{"formula": "Al₄Zr₂C₅", "sg": "R-3m", "case": "sodium incorporated on the zirconium sublattice, 1 of 6 replaced", "xc": "PBEsol", "density of states within about 0.4 eV of the Fermi level [states/eV per atom]": 0.346}
{"formula": "Ca₂MgCu₃Sn₄", "sg": "C222", "case": "lithium incorporated on the calcium sublattice, 1 of 6 replaced", "xc": "optPBE-vdW", "density of states within about 0.4 eV of the Fermi level [states/eV per atom]": 0.384}
{"formula": "Ni₃Au₂In₂", "sg": "R-3m", "xc": "LDA", "density of states within about 0.4 eV of the Fermi level [states/eV per atom]": 0.594}
{"formula": "LuCuAl", "sg": "P31m", "case": "neutral Al-on-Lu antisite, 27-atom cell", "xc": "PBEsol", "density of states within about 0.4 eV of the Fermi level [states/eV per atom]": 0.480}
{"formula": "VPt₃S₃Se₅", "sg": "Cm", "xc": "rVV10", "density of states within about 0.4 eV of the Fermi level [states/eV per atom]": 0.393, "spin polarisation near the Fermi level [%]": 46.29, "largest spin moment on one atom [μB]": 1.114}
{"formula": "Ru₅Si₃", "sg": "Pbam", "case": "germanium incorporated on the silicon sublattice (8-fold site), 1 of 12 replaced", "xc": "MVS", "density of states within about 0.4 eV of the Fermi level [states/eV per atom]": 0.784}
{"formula": "Au₄Ag₃Bi", "sg": "Pmma", "case": "lithium incorporated on the gold sublattice (site 1 of 2), 1 of 16 replaced", "xc": "r²SCAN", "density of states within about 0.4 eV of the Fermi level [states/eV per atom]": 0.265}
{"formula": "TaW₄", "sg": "I4/m", "xc": "WC", "density of states within about 0.4 eV of the Fermi level [states/eV per atom]": 0.390}
{"formula": "Th₅Pb₄", "sg": "P6₃/mcm", "xc": "SCAN+rVV10", "density of states within about 0.4 eV of the Fermi level [states/eV per atom]": 0.784}
{"formula": "CaLa₂Pt₂", "sg": "P4/mbm", "case": "neutral vacant lanthanum site, 30-atom supercell", "xc": "HISS", "density of states within about 0.4 eV of the Fermi level [states/eV per atom]": 0.572}
{"formula": "WTiMo2S8", "sg": "Pmm2", "case": "neutral Mo vacancy (site 1 of 2), 24-atom cell", "xc": "r²SCAN+D3(BJ)-ATM+SOC", "density of states within about 0.4 eV of the Fermi level [states/eV per atom]": 0.553}
{"formula": "α′-Ag₃In", "case": "beryllium incorporated on the silver sublattice, 1 of 24 replaced", "xc": "HSE06", "density of states within about 0.4 eV of the Fermi level [states/eV per atom]": 0.258}
{"formula": "ZrTi₄NbN₆", "sg": "P3m1", "case": "neutral vacant nitrogen site (site 4 of 6), 48-atom supercell", "xc": "PBEsol", "remark": "doubtful: the cells may differ in a second way, such as a distortion that only some of them made, so their differences needn't come from the stated change", "density of states within about 0.4 eV of the Fermi level [states/eV per atom]": 0.399}
{"formula": "InGa₃N₂As₂", "sg": "Pm", "case": "neutral arsenic self-interstitial, 32-atom supercell", "xc": "PBEsol", "density of states within about 0.4 eV of the Fermi level [states/eV per atom]": 0.167}
{"formula": "Nb₁₀Ge₇", "sg": "P-31m", "xc": "LDA", "density of states within about 0.4 eV of the Fermi level [states/eV per atom]": 0.543}
{"formula": "Ta₂Nb₄Si₅", "sg": "C2/c", "case": "neutral antisite niobium on the tantalum sublattice, 44-atom supercell", "xc": "r²SCAN", "density of states within about 0.4 eV of the Fermi level [states/eV per atom]": 0.473}
{"formula": "Sr2CuSi", "sg": "R3m", "xc": "OFR2", "density of states within about 0.4 eV of the Fermi level [states/eV per atom]": 0.652}
{"formula": "TaSn₂SSe₅", "sg": "P3m1", "case": "neutral antisite sulfur on the selenium sublattice (site 5 of 5), 36-atom supercell", "xc": "AM05", "density of states within about 0.4 eV of the Fermi level [states/eV per atom]": 0.251}
{"formula": "La₁₃Zn₂", "sg": "P-1", "case": "cadmium incorporated on the zinc sublattice, 1 of 4 replaced", "xc": "BLYP", "density of states within about 0.4 eV of the Fermi level [states/eV per atom]": 1.460}
{"formula": "Ag₂PO₄", "sg": "I4/mmm", "case": "neutral hydrogen interstitial defect, 28-atom supercell", "xc": "r²SCAN", "density of states within about 0.4 eV of the Fermi level [states/eV per atom]": 0.337}
{"formula": "BaMoSbO6", "sg": "P312", "case": "neutral O interstitial, 27-atom cell", "xc": "r²SCAN", "density of states within about 0.4 eV of the Fermi level [states/eV per atom]": 0.108}
{"formula": "phi-AgIn2", "sg": "I4/mcm", "case": "Ta substituting for Ag, 1 in 8", "xc": "PBEsol", "density of states within about 0.4 eV of the Fermi level [states/eV per atom]": 0.463}
{"formula": "ZrTaO₄", "sg": "P-1", "case": "vanadium incorporated on the zirconium sublattice, 1 of 6 replaced", "xc": "HSE06", "density of states within about 0.4 eV of the Fermi level [states/eV per atom]": 0.174, "largest spin moment on one atom [μB]": 2.329}
{"formula": "Ca2Ir4ZnP3", "sg": "P-4m2", "case": "neutral Ir vacancy (site 2 of 3), 30-atom cell", "xc": "HISS", "density of states within about 0.4 eV of the Fermi level [states/eV per atom]": 0.317}
{"formula": "LaPtBN", "sg": "P4/nmm", "case": "zirconium incorporated on the lanthanum sublattice, 1 of 8 replaced", "xc": "HSE06", "density of states within about 0.4 eV of the Fermi level [states/eV per atom]": 0.213}
{"formula": "Hf₆CuGa₂", "sg": "P-62m", "case": "neutral antisite gallium on the hafnium sublattice (14-fold site), 27-atom supercell", "xc": "HSE06", "density of states within about 0.4 eV of the Fermi level [states/eV per atom]": 0.569}
{"formula": "La₃In₄Ge", "sg": "I4/mcm", "xc": "MS-PBEl", "density of states within about 0.4 eV of the Fermi level [states/eV per atom]": 0.623}
{"formula": "Mg3HfTi2Pd6", "sg": "Cmmm", "xc": "HSE06", "density of states within about 0.4 eV of the Fermi level [states/eV per atom]": 0.513}
{"formula": "CrPdPt₃", "sg": "Cm", "xc": "PBEsol", "density of states within about 0.4 eV of the Fermi level [states/eV per atom]": 1.288, "spin polarisation near the Fermi level [%]": 16.78, "shear modulus (Hill average) [GPa]": 102.6, "Young's modulus (Hill average) [GPa]": 262.4, "largest spin moment on one atom [μB]": 1.709, "energy of mixing from CrPd4 and CrPt4 in the I4/m structure [meV/atom]": -10.78}
{"formula": "Sc₃Pd₁₂Al", "sg": "P4/mmm", "case": "gold incorporated on the palladium sublattice (site 2 of 5), 1 of 24 replaced", "xc": "rMS-RPBEl", "density of states within about 0.4 eV of the Fermi level [states/eV per atom]": 0.658}
{"formula": "La₄CuO₇", "sg": "C2/m", "case": "hafnium incorporated on the lanthanum sublattice (8-fold site), 1 of 12 replaced", "xc": "r²SCAN+SOC", "density of states within about 0.4 eV of the Fermi level [states/eV per atom]": 0.095}
{"formula": "YbAs", "sg": "Fm-3m", "case": "Y substituting for Yb, 1 in 16", "xc": "r²SCAN", "remark": "doubtful", "density of states within about 0.4 eV of the Fermi level [states/eV per atom]": 4.864}